Computed values

Crystal; Space group; Functional; Result
TaCo6Zn; Fm-3m; r2SCAN; magnetic moment per atom 0.89 μB/atom
Y2CoNi9; Immm, No. 71; r2SCAN; bulk modulus 162 GPa
Rh2MnAl; Fm-3m, No. 225; r2SCAN; ΔHf -0.85 eV per atom
Ti2RuO6; Pmn2_1, No. 31; r2SCAN; "largest local moment 1.04 μ_B; volume magnetization μ0M 0.00 T; magnitude of the spin polarisation of the Fermi-level density of states 0.00 %"